DFT results

1. amorphous InGaZnO4, O atom (bonded to 1 Ga and 2 Zn; to 2 In and 1 Zn without the defect; 1.78 Å from the defect) at interstitial H (charge -1; as a hydroxyl; nearest metals Zn at 2.2 Å, Ga at 2.4 Å, Ga at 2.6 Å, In at 2.7 Å and Ga at 3.1 Å): DFT-r2SCAN (remark: not checked against measurements; a learned potential made the glass; the structure isn't a minimum in HSE06; metals trap two of the electrons, and in HSE06 such forms are almost never as stable as charge +1; includes a lasting rearrangement of the glass; without the cell's charged background, about 0.2 eV higher per unit of positive charge; with the core hole its sign may differ) initial-state chemical shift of the O 1s binding energy from its mean in the defect-free film -0.37 eV, initial-state O 1s core-level shift (CLS) from the same atom's binding energy in the pristine structure -0.66 eV